First-principles data

We ran HSE06 hybrid DFT on Au replacing Mg in magnesia (charge +1, spin 1, about Oh symmetry, nucleus: Mg with 6 O at 2.06 to 2.10 Å, 4.26 Å from the atom with the most spin, mean of 6 alike) (remark: the isotropic part lacks core polarization) and found that its principal ²⁵Mg hyperfine value (smallest in size) is -1.19 MHz, its principal ²⁵Mg hyperfine value (middle in size) is -1.19 MHz and its principal ²⁵Mg hyperfine value (largest in size) is -2.07 MHz.